Calculated properties

Crystal; Case; Functional; Remark; Core-level Ta 4f7/2 binding-energy shift (relative to the substrate's own line) [eV]
bare cubic TaN(100), distorted; "surface Ta atom (bonded to 5 N, and to N of the adsorbate; 0.5 Å below the adsorbate-free surface's top heavy atom; one of 3 alike) beside intact adsorbed benzotriazole, coverage 0.65 per nm²"; RPBE ΔSCF on r2SCAN+rVV10 geometries; "its lab check passed, but had no case like this; the thin slab distorts; the surface is metastable, as it has a lower form; the slab is probably too thin, so it may be 0.4 eV off"; -0.14